Simulation summary

formula & space group & method & V/N [Å³ per atom] \\
\hline
ordered SnHf$_{0.25}$Zr$_{0.75}$S$_3$ & Pm & r²SCAN & 25 \\
Fe2Pd6Cu & Fmmm & PBEsol & 14 \\
LaC8 & P6/mmm & r2SCAN+SOC & 11 \\
Mg5Au6Ga & Immm & PBEsol & 17 \\